DFT results

CsCuO (space group I4/mmm, #139); r²SCAN; computed Eg (direct): 1.330 eV